Calculated properties

crystal & symmetry & theory & product of resistivity and electron mean free path along the least favourable axis [×10⁻¹⁶ Ω m²] \\
\hline
AgAu5 & P4/mmm & DFT (r2SCAN) & 10.8 \\